Simulation summary

isolated slab with 6 metal-atom layers built from bulk P42/nmc Hf0.5Zr0.5O2 in the (110) orientation, indexed on a 3.6 × 3.6 × 5.2 Å cell, Hf and Zr in alternate planes, with 1 HF taken up on each face per 26 Å² cell
functional: r²SCAN+rVV10
remark: not checked against measurements; it may have no barrier to the lower form; sensitive to the arrangement of H; only metastable; the k-mesh can miss a band edge
electron affinity (from the bulk band edge, mean of both faces): 3.31 eV

Pca2_1 ZrO2 (011) slab in vacuum (8 cation layers), polar axis c, 1×2 cell, with 3 × (F⁻ added on the positive face and O replaced by F on the negative face) per 76 Å² cell
functional: r²SCAN+rVV10
remark: not checked against measurements; it may have no barrier to the lower form; only metastable; the k-mesh can miss a band edge
electron affinity (from the bulk band edge, polarization's positive face): 3.08 eV
electron affinity (from the bulk band edge, polarization's negative face): 2.65 eV

freestanding HfO2 membrane with (100) faces and 6 cation layers, derived from the antipolar orthorhombic Pbca polymorph, indexed on a 10.0 × 5.2 × 5.0 Å cell, with 1 × (O replaced by 2 F) on each face per 26 Å² cell
functional: one-shot HSE06 on r²SCAN+rVV10 orbitals and geometries
remark: not checked against measurements; the k-mesh can miss a band edge
electron affinity (from the bulk band edge, mean of both faces): 3.79 eV

substrate-free ultrathin film of anatase-type TiO2 (parent space group I41/amd, (100) orientation, 6 cation layers), bare
functional: one-shot HSE06 on r²SCAN+rVV10 orbitals and geometries
remark: not checked against measurements; one-shot gaps come out too wide in this compound; the k-mesh can miss a band edge
electron affinity (mean of both faces): 3.92 eV
calculated band gap (counting any surface states): 4.2 eV